Simulation summary

gaseous Re(CH3)Cl4 / PBE0-D3(BJ)//ωB97X-D3(BJ) (remark: the singlet is spin-contaminated, so the true gap may be twice this; strong spin-orbit coupling is left out) / singlet–triplet gap (ES − ET): 31.0 kJ/mol
gaseous RhOCl(PF3)2 / ωB97M-V//ωB97X-D3(BJ) (remark: the singlet is spin-contaminated, so the true gap may be twice this; a species has a lower, rearranged form) / singlet–triplet gap (ES − ET): 29.5 kJ/mol